Simulation summary

We ran r²SCAN on the neutral V$_\text{Ti}$ defect (site 2 of 3) in ZrTi$_{3}$C$_{2}$Se$_{2}$ (space group P3m1) (32-site supercell) and found that its average displacement of first-nearest-neighbor atoms away from the defect site is 0.123 Å and its maximum host-atom displacement is 0.124 Å. We ran GGA-PBEsol on the neutral V$_\text{Nb}$ defect in lanthanum orthoniobate (space group P2/c) (24-site supercell) and found that its average displacement of first-nearest-neighbor atoms away from the defect site is 0.382 Å and its maximum host-atom displacement is 0.952 Å. We ran r²SCAN on the neutral V$_\text{As}$ defect (site 1 of 2) in In$_{3}$PAs$_{2}$ (space group P2$_{1}$) (24-site supercell) and found that its average displacement of first-nearest-neighbor atoms away from the defect site is -0.175 Å and its maximum host-atom displacement is 0.590 Å. We ran r²SCAN on the neutral Ge$_\text{Si}$ defect in Sc$_{3}$Ni$_{4}$Ge$_{2}$Si$_{2}$ (space group Immm) (33-site supercell) and found that its average displacement of first-nearest-neighbor atoms away from the defect site is 0.048 Å and its maximum host-atom displacement is 0.052 Å. We ran r²SCAN on the neutral Ga$_\text{Mg}$ defect in MgScIr$_{4}$Ga$_{2}$ (space group P4/mmm) (32-site supercell) and found that its average displacement of first-nearest-neighbor atoms away from the defect site is -0.051 Å and its maximum host-atom displacement is 0.051 Å. We ran r2SCAN+rVV10 on the neutral V$_\text{S}$ defect in SrTlSCl (space group R3m) (28-site supercell) and found that its average displacement of first-nearest-neighbor atoms away from the defect site is -0.146 Å and its maximum host-atom displacement is 0.382 Å. When a neutral O vacancy in LuScB2O6 (space group R-3) (40-atom cell) is calculated with r²SCAN, the average displacement of first-nearest-neighbor atoms away from the defect site is -0.170 Å and the maximum host-atom displacement is 0.172 Å. When the neutral V$_\text{Cd}$ defect in Mg$_{3}$CdSe$_{4}$ (space group P$\bar{4}$3m) (32-site supercell) is calculated with r²SCAN, the average displacement of first-nearest-neighbor atoms away from the defect site is -0.020 Å and the maximum host-atom displacement is 0.032 Å. We ran r²SCAN on a neutral Y-on-Ca antisite in CaYNi2As2 (space group P63/mmc) (36-atom cell) and found that its average displacement of first-nearest-neighbor atoms away from the defect site is -0.035 Å and its maximum host-atom displacement is 0.051 Å. When the neutral Cu$_\text{Ru}$ defect in RuCuAl$_{6}$ (space group P2/m) (32-site supercell) is calculated with r²SCAN, the average displacement of first-nearest-neighbor atoms away from the defect site is 0.006 Å and the maximum host-atom displacement is 0.093 Å. We ran r²SCAN on the neutral V$_\text{Sc}$ defect in LaScGa$_{6}$ (space group P4/mmm) (32-site supercell) and found that its average displacement of first-nearest-neighbor atoms away from the defect site is -0.106 Å and its maximum host-atom displacement is 0.151 Å. When a neutral Cu vacancy in Ni5CuGe2 (space group Pbam) (32-atom cell) is calculated with r²SCAN, the average displacement of first-nearest-neighbor atoms away from the defect site is -0.041 Å and the maximum host-atom displacement is 0.065 Å. When the neutral V$_\text{Sc}$ defect (site 1 of 2) in Sc$_{4}$InN$_{5}$ (space group R$\bar{3}$m) (30-site supercell) is calculated with r²SCAN, the average displacement of first-nearest-neighbor atoms away from the defect site is 0.152 Å and the maximum host-atom displacement is 0.156 Å. When the neutral Cd$_\text{Te}$ defect (site 2 of 3) in Mg$_{2}$Cd$_{3}$HgTe$_{6}$ (space group P$\bar{4}$m2) (24-site supercell) is calculated with r²SCAN, the average displacement of first-nearest-neighbor atoms away from the defect site is 0.053 Å and the maximum host-atom displacement is 0.085 Å. We ran r2SCAN+D3(BJ) on the neutral Pb$_\text{I}$ defect (next to 1 Mn and 2 Pb) in PbMn$_{2}$I$_{6}$ (space group C2/m) (36-site supercell) and found that its average displacement of first-nearest-neighbor atoms away from the defect site is -0.080 Å and its maximum host-atom displacement is 0.547 Å. When a neutral Te-on-S antisite (site 2 of 3) in Cd2Hg2S3Te (space group Pm) (32-atom cell) is calculated with r²SCAN, the average displacement of first-nearest-neighbor atoms away from the defect site is 0.216 Å and the maximum host-atom displacement is 0.251 Å. We ran r²SCAN on the neutral V$_\text{Y}$ defect (site 2 of 2) in Y$_{2}$Sc$_{5}$InN$_{8}$ (space group P4/mmm) (32-site supercell) and found that its average displacement of first-nearest-neighbor atoms away from the defect site is 0.069 Å and its maximum host-atom displacement is 0.107 Å. We ran r2SCAN+D3(BJ) on a neutral Hf vacancy (site 1 of 2) in Hf2SnS4Se2 (space group Cm) (27-atom cell) and found that its average displacement of first-nearest-neighbor atoms away from the defect site is -0.151 Å and its maximum host-atom displacement is 0.850 Å. We ran r²SCAN on a neutral Ba vacancy (12-fold site) in Ba2Sr2Cu (space group P4/mmm) (30-atom cell) and found that its average displacement of first-nearest-neighbor atoms away from the defect site is -0.036 Å and its maximum host-atom displacement is 0.206 Å. When a neutral W vacancy in TiWMo2Si8 (space group P4/mmm) (48-atom cell) is calculated with r²SCAN, the average displacement of first-nearest-neighbor atoms away from the defect site is -0.041 Å and the maximum host-atom displacement is 0.056 Å. We ran r²SCAN on the neutral V$_\text{Ti}$ defect in Ti$_{4}$GeSi (space group P4/mcc) (24-site supercell) and found that its average displacement of first-nearest-neighbor atoms away from the defect site is -0.121 Å and its maximum host-atom displacement is 0.194 Å. We ran r²SCAN on the neutral Ge$_\text{Fe}$ defect in Mn$_{2}$FeGe$_{3}$ (space group Cmmm) (36-site supercell) and found that its average displacement of first-nearest-neighbor atoms away from the defect site is 0.073 Å and its maximum host-atom displacement is 0.166 Å. We ran r²SCAN on the neutral V$_\text{Al}$ defect (site 2 of 3) in TiCu$_{2}$Al (space group P4mm) (48-site supercell) and found that its average displacement of first-nearest-neighbor atoms away from the defect site is -0.076 Å and its maximum host-atom displacement is 0.169 Å. We ran r²SCAN on a neutral Ta vacancy (next to 1 Pd and 13 Ta) in Ta2Pd (space group P4/nmm) (24-atom cell) and found that its average displacement of first-nearest-neighbor atoms away from the defect site is -0.030 Å and its maximum host-atom displacement is 0.094 Å. We ran r²SCAN on a neutral Pd vacancy (site 1 of 5) in PtPd12Sn3 (space group P4/mmm) (32-atom cell) and found that its average displacement of first-nearest-neighbor atoms away from the defect site is -0.049 Å and its maximum host-atom displacement is 0.079 Å. We ran r²SCAN on the neutral Sc$_\text{Mg}$ defect in Mg$_{2}$ScZn$_{9}$ (space group C2/m) (36-site supercell) and found that its average displacement of first-nearest-neighbor atoms away from the defect site is -0.020 Å and its maximum host-atom displacement is 0.094 Å. We ran r²SCAN on a neutral O vacancy in BaIrGaO6 (space group P312) (27-atom cell) and found that its average displacement of first-nearest-neighbor atoms away from the defect site is 0.289 Å and its maximum host-atom displacement is 0.457 Å. When a neutral Fe vacancy (next to 4 Fe and 4 Ni) in Fe9PtNi2 (space group P4/mmm) (24-atom cell) is calculated with GGA-PBEsol, the average displacement of first-nearest-neighbor atoms away from the defect site is -0.072 Å and the maximum host-atom displacement is 0.091 Å. We ran r²SCAN on the neutral Y$_\text{V}$ defect in Y$_{2}$VIr$_{3}$ (space group R$\bar{3}$m) (24-site supercell) and found that its average displacement of first-nearest-neighbor atoms away from the defect site is 0.133 Å and its maximum host-atom displacement is 0.146 Å. We ran r²SCAN on the neutral V$_\text{Cu}$ defect in Ti$_{6}$CuZn (space group P4/mmm) (32-site supercell) and found that its average displacement of first-nearest-neighbor atoms away from the defect site is 0.009 Å and its maximum host-atom displacement is 0.048 Å. When a neutral Sr-on-Al antisite in SrLa2AlO (space group P4/mmm) (30-atom cell) is calculated with r²SCAN, the average displacement of first-nearest-neighbor atoms away from the defect site is 0.110 Å and the maximum host-atom displacement is 0.131 Å. We ran r²SCAN on the neutral V$_\text{Cd}$ defect (site 2 of 4) in MgCd$_{2}$ZnO$_{4}$ (space group P3m1) (48-site supercell) and found that its average displacement of first-nearest-neighbor atoms away from the defect site is 0.166 Å and its maximum host-atom displacement is 0.543 Å.